{"compound": "monoclinic Cs2 O6 Rb3 U1", "space_group": "No. 12", "method": "r²SCAN", "volume [Å³/atom]": 22.4}
{"compound": "monoclinic Ni2 Ti3 Zr2", "space_group": "No. 12", "method": "r²SCAN", "elastic constant (C46) [GPa]": -6.8}